[MACE-MPA-0 (machine-learned potential)] Ga5AlP6 (space group P3m1), -1% uniaxial strain along [1-100]: volume = 20.9 Å³/atom
[DFT (LDA)] Mn2Ir4HgGe (space group R-3m): energy of formation = 0.10 eV/atom
[DFT-r2SCAN] CdSnBr6, atomically thin sheet: electron affinity = 5.19 eV
[r²SCAN+rVV10] CdZrO2Br2 (space group P4mm), at 1 GPa: volume = 18.4 Å³/atom
[DFT-r2SCAN] ordered In0.4Ga0.6P0.8As0.2 (space group Imm2) (remark: doubtful: it includes the strain energy of another functional's geometry): energy of formation = -0.42 eV/atom
[DFT-r2SCAN] W3PtS2Se6 (space group P3m1), +6.75% shear strain between [1-100] and [0001]: calculated band gap = 0.00 eV
[DFT (LDA)] Zr2Mo5CrN8 (space group P2/m), +3.6% biaxial strain in the (001) plane: density of states within about 0.4 eV of the Fermi level = 0.519 states/eV per atom, largest spin moment on one atom = 0.023 μB
[DFT-r2SCAN] rhombohedral perovskite lanthanum aluminium oxide, at 3 GPa: calculated smallest direct gap = 4.574 eV; vs experimental value: LaAlO3 (perovskite, R-3c) at ambient pressure: band gap 5.6 eV